DFT results

At the MS-B86bl level, Nb3S2 (space group I4/mmm) shows a density of states within about 0.4 eV of the Fermi level of 0.527 states/eV per atom.
At the r2SCAN+rVV10 level, silicon monotelluride (space group P3̄m1) (remark: doubtful) shows a density of states within about 0.4 eV of the Fermi level of 0.152 states/eV per atom.
According to rVV10, CoTeBr (space group Pmmn) has a density of states within about 0.4 eV of the Fermi level of 0.836 states/eV per atom, a spin polarisation near the Fermi level of -4.78 % and a largest spin moment on one atom of 0.093 μB.
At the r²SCAN level, carbon substituting for silicon in HfWSi (space group Pnma) (1 of 8 replaced) shows a density of states within about 0.4 eV of the Fermi level of 0.379 states/eV per atom.
According to r²SCAN, a neutral H interstitial in La10Ge3As3 (space group P31m) (48-atom cell) has a density of states within about 0.4 eV of the Fermi level of 0.871 states/eV per atom.
At the HSE level, a neutral strontium-site vacancy in tetragonal perovskite SrNbO₃ (space group I4/mcm) (simulation box of 40 atoms) shows a density of states within about 0.4 eV of the Fermi level of 0.206 states/eV per atom.
At the r²SCAN level, Ca substituting for La (20-fold site) in LaCo4B (space group P6/mmm) (1 in 6) shows a density of states within about 0.4 eV of the Fermi level of 0.810 states/eV per atom, a spin polarisation near the Fermi level of -54.51 %, a net spin moment of the cell of 25.64 μB and a largest spin moment on one atom of 1.957 μB.
According to HSE, Ti₂AlC (space group R3m) has a density of states within about 0.4 eV of the Fermi level of 0.288 states/eV per atom.
According to OFR2, V substituting for Mo in TiMo2AlC2 (space group P63/mmc) (6.25% V) (remark: doubtful: the average over energy may be far from the value at the Fermi level itself, and can even change the other way) has a density of states within about 0.4 eV of the Fermi level of 0.450 states/eV per atom.
At the HSE level, MgPt₇ (space group Fm3̄m) shows a density of states within about 0.4 eV of the Fermi level of 0.845 states/eV per atom.
According to GGA-PBEsol, P substituting for As in In3AlAsSb3 (space group P3m1) (1 in 4) has a density of states within about 0.4 eV of the Fermi level of 0.074 states/eV per atom.
According to HSE, neutral antisite aluminum on the ruthenium sublattice (next to 8 Al) in TiRu₃Al₂ (space group P4/mmm) (simulation box of 24 atoms) has a density of states within about 0.4 eV of the Fermi level of 0.272 states/eV per atom.